| Compound | Space group | Case | Method | Remark | Log10 of the defect's own diffusion coefficient in cm²/s at 300 °C (along c) |
|---|---|---|---|---|---|
| Al$_6$Re | Cmcm, orthorhombic | Re self-interstitial | RPBE + transition-state theory with r2SCAN vibrations | the same calculation in r2SCAN missed its lab check on diffusion in compounds; a lower path may exist | -17.1 |